Simulation summary

Si(100) with a Be overlayer | r2SCAN | interface energy E$_{int}$ 1.56 J/m^2
Ag(111) deposited on CaTiO$_{3}$(001) | r²SCAN+rVV10 | interface spacing 2.30 angstrom
Nb$_{3}$B$_{2}$(100) deposited on La$_{2}$SiO$_{5}$(010) | r²SCAN+rVV10 (remark: this method failed a lab check: work of separation) | interface separation energy 1.63 J/m^2
Sb solute in Cu at 400 K | r2SCAN | GB segregation free energy -0.739 eV | segregation energy at the most favourable site -1.09 eV | excess volume per solute atom 11.6 Å³
LiI(100) covered by Ir(100) | r²SCAN+rVV10 with HSE06 band edges (remark: this method failed a lab check: a barrier's change between two metals on one substrate) | barrier height Φ$_{Bn}$ 2.20 eV | barrier height Φ$_{Bp}$ 2.77 eV
La$_{2}$Pd$_{2}$O$_{5}$(110) deposited on WS$_{2}$(0001) | r²SCAN+rVV10 | interface separation energy 0.625 J/m^2 | smallest cross-interface atomic separation 2.77 angstrom | interfacial dipole energy -0.871 eV
Pnma LaInO3(110) on Cmcm Ta3N5(110) | r²SCAN+rVV10 with HSE06 band edges | valence band offset E$_{v}$(LaInO$_{3}$) − E$_{v}$(Ta$_{3}$N$_{5}$) -1.38 eV | conduction band offset E$_{c}$(LaInO$_{3}$) − E$_{c}$(Ta$_{3}$N$_{5}$) 0.736 eV
C2/m TaAs2(20-1) on Cmc21 BaMgF4(010) | r²SCAN+rVV10 with HSE06 band edges (remark: this method failed a lab check: a barrier's change between two metals on one substrate) | barrier height Φ$_{Bn}$ 4.32 eV | barrier height Φ$_{Bp}$ 5.15 eV
P63/mmc BN(0001) on F-43m InP(111)B, fit 2 | r²SCAN+rVV10 | interface separation energy 0.319 J/m^2 | smallest cross-interface atomic separation 2.49 angstrom | interfacial dipole energy -1.11 eV
Zr$_{3}$Ti$_{2}$CuBi$_{3}$ (#193) | r²SCAN+rVV10 | atomic volume 20.5 Å³/atom
LaYO$_{3}$(110)/MgGeP$_{2}$(100) stack | r²SCAN+rVV10 with HSE06 band edges | valence band offset E$_{v}$(LaYO$_{3}$) − E$_{v}$(MgGeP$_{2}$) -2.24 eV | conduction band offset E$_{c}$(LaYO$_{3}$) − E$_{c}$(MgGeP$_{2}$) 2.03 eV
InGa$_{2}$N$_{3}$ (#8) | r²SCAN+rVV10 | bulk modulus B 175 GPa
P21/m MoTe2(001) on Fm-3m Au(111) | r²SCAN+rVV10 | interface separation energy 0.866 J/m^2 | smallest cross-interface atomic separation 2.66 angstrom | work function of MoTe$_{2}$ minus that of Au -0.512 eV
Ba$_{3}$GeO(010) deposited on Ca$_{3}$Ti$_{2}$O$_{7}$(100) | r²SCAN+rVV10 | interface separation energy 0.826 J/m^2 | smallest cross-interface atomic separation 2.23 angstrom | interfacial dipole energy 0.0449 eV
In2AlP3 (Imm2) | r²SCAN+rVV10 | density ρ 4.09 g/cm^3 | decomposition energy ΔE$_{d}$ (compound minus competing phases) 5 meV per atom | cohesive energy 3.75 eV per atom
Pm-3m NbO(100) on Cmcm HfGe2(010) | r²SCAN+rVV10 | interface separation energy 3.48 J/m^2 | smallest cross-interface atomic separation 2.66 angstrom | work function of NbO minus that of HfGe$_{2}$ -1.93 eV
ZnGeN$_{2}$(010) deposited on Cu$_{2}$ZnSnS$_{4}$(001), coincidence cell 3 | r²SCAN+rVV10 | interface separation energy 1.83 J/m^2 | smallest cross-interface atomic separation 1.89 angstrom | interfacial dipole energy 0.893 eV
Mo(110) deposited on NdRhO$_{3}$(100) | r²SCAN+rVV10 | smallest cross-interface atomic separation 2.02 angstrom | interfacial dipole energy 0.441 eV
hexagonal La(0001) deposited on La$_{2}$SiO$_{5}$(10-1) | r²SCAN+rVV10 (remark: this method failed a lab check: work of separation) | interface separation energy 1.11 J/m^2
ScTaO$_{4}$(010) covered by δ-NbN(100) | r²SCAN+rVV10 with HSE06 band edges (remark: this method failed a lab check: a barrier's change between two metals on one substrate) | barrier height Φ$_{Bn}$ 0.824 eV | barrier height Φ$_{Bp}$ 4.97 eV
Ni$_{2}$Rh (#63) | r2SCAN | density ρ 10.28 g/cm^3 | decomposition energy ΔE$_{d}$ (compound minus competing phases) 8 meV per atom | cohesive energy 4.91 eV per atom | density of states at the Fermi level 0.84 per eV per atom
CdBe$_{2}$Te$_{3}$ (#9) | r2SCAN | atomic volume 26.3 Å³/atom
Na(100) deposited on YB$_{2}$(11-20), coincidence cell 3 | r²SCAN+rVV10 | interface separation energy 1.05 J/m^2 | smallest cross-interface atomic separation 2.59 angstrom | work function of Na minus that of YB$_{2}$ -0.328 eV
Cd(0001) deposited on CaF$_{2}$(111) | r²SCAN+rVV10 with HSE06 band edges | barrier height Φ$_{Bn}$ 3.44 eV